First-principles data

compound & space group & system & functional & remark & CBM effective mass [mₑ] & observed \\
\hline
LiAlSiGeO6 & #3 & +1% biaxial strain in the (010) plane, other dimensions held & TASK & - & 0.61 & - \\
Li9BiSb2 (lithium bismuth antimonide) & #71 & - & DFT (r2SCAN) & doubtful & 0.34 & - \\
Li3La3Pd2PtSi3 & Imm2 & on the lattice of Li3Sc3Pd2PtSi3 & DFT (PBEsol) & doubtful: the gap is so narrow that the bands may be inverted & 0.68 & - \\
CaF2 & Fm-3m & +1% uniaxial strain along [111] & TASK & - & 2.22 & - \\
C4H4N8 & #14 & - & rVV10 & - & 1.67 & - \\
Ga5Al3TeSe7 & P3m1 & -0.75% biaxial strain in the (0001) plane & SCAN & - & 0.56 & - \\
Sr2SiS4 & #11 & - & DFT (r2SCAN) & - & 0.93 & - \\
Hf2ZrSn2S10 & P-3m1 & - & DFT (r2SCAN) & - & 0.75 & - \\
CH4N2Se & #113 & - & HSE06+D3 & - & 1.89 & - \\
Al3Se2S & P3m1 & - & SG4 & - & 0.52 & - \\
YLuGe2O7 & #5 & - & mBJ & - & 0.56 & - \\
Pb4SnSeTe4 & #139 & - & DFT (LDA) & - & 0.17 & - \\
KCdCrBr6 (potassium cadmium chromium bromide) & #149 & - & DFT (PBEsol) & doubtful & 4.65 & - \\
LiLa2RuO6 (lithium lanthanum ruthenium oxide) & #14 & - & DFT (PBEsol) & doubtful: the gap is so narrow that the bands may be inverted & 1.31 & - \\
CsYHgSe3 (cesium yttrium mercury selenide) & #63 & -0.75% uniaxial strain along [010] & TASK & - & 0.39 & - \\
C4H20Cl6Ir2O6 & #2 & +1.5% uniaxial strain along [100] & r²SCAN+rVV10+SOC & doubtful & 4.14 & - \\
LiYTi2O6 (lithium yttrium titanium oxide) & #146 & +0.5% uniaxial strain along [11-20] & DFT (r2SCAN) & doubtful & 2.38 & - \\
6H-SiC & - & - & DFT (PBEsol) & - & 0.49 & electron mass = 0.69 m_e (6H) \\
C8H10N2O6 & #1 & - & HSE06+D3(BJ) & - & 4.33 & - \\
Ca3In3Si2TaO14 & #150 & on the lattice of Ca3Ga3Si2TaO14 & hybrid DFT (HSE06) & - & 0.54 & - \\
Na2MnSiSe4 & P-4 & - & DFT (PBEsol) & doubtful: it relaxed to a cell whose proportions differ from the given one's by over 8% & 1.66 & - \\
Na2CN2 & #12 & +2% biaxial strain in the (001) plane & TASK & - & 0.70 & - \\
CsPF4 & #5 & - & SCAN & - & 1.33 & - \\
S & #63 & at 6 GPa & r²SCAN+D3(BJ) & - & 0.45 & - \\